Computed values

crystal & space group & case & theory & remark & result \\
\hline
tetragonal GaZn$_{2}$AgO$_{4}$ & I$\bar{4}$2m & aluminum-for-zinc substitution, μ$_{i}$ fixed by the host's decomposition phases & r²SCAN with HSE06 band edges & further charges may be stable & formation energy with Fermi level in mid gap 0.50 eV \\
GdB2 on GaN(0001) & - & - & r²SCAN & - & interface energy -0.18 J/m² \\
tetragonal Pt$_{2}$Ti$_{2}$Ca & I4/mmm & - & r²SCAN & - & field gradient Vzz (Pt) -22.5 ×10²¹ V/m²; field gradient's asymmetry (Pt) 0.00 \\
orthorhombic SnCdSbP & I2$_{1}$2$_{1}$2$_{1}$ & - & r²SCAN+rVV10 & - & rms displacement along one axis at 0 K (Cd) 0.047 Å; rms displacement along one axis at 0 K (Sn) 0.040 Å; rms displacement along one axis at 0 K (Sb) 0.041 Å; rms displacement along one axis at 0 K (P) 0.052 Å \\
tetragonal IrAcAsO & P4/nmm & - & r²SCAN & - & field gradient Vzz (Ir) -1.06 ×10²¹ V/m²; field gradient's asymmetry (Ir) 0.00; quadrupole coupling size (Ir) 20.8 MHz; highest NQR line (Ir) 10.4 MHz \\
trigonal RhCaTeO$_{6}$ & P312 & - & r²SCAN & - & rms displacement along one axis at 298 K (Ca) 0.082 Å; rms displacement along one axis at 298 K (Rh) 0.061 Å; rms displacement along one axis at 298 K (Te) 0.061 Å; rms displacement along one axis at 298 K (O) 0.083 Å \\
CdAl4Sb4S & R3m & - & r²SCAN+rVV10 & - & rms displacement at 298 K (S, c) 0.102 Å; rms displacement at 298 K (S, perpendicular to c) 0.114 Å \\
alpha-NbO$_{2}$ & - & fluorine-for-oxygen substitution, Wyckoff position 16f (0.12, 0.02, 0.75), at the chemical potential limit most favorable to the defect & r²SCAN with HSE06 band edges & further charges may be stable; The perfect crystal gains by a distortion that a defect or a carrier set off in another calculation, so it is probably unstable at 0 K, and these numbers are for the undistorted form & formation energy with Fermi level at valence band top (charge +1) -0.63 eV \\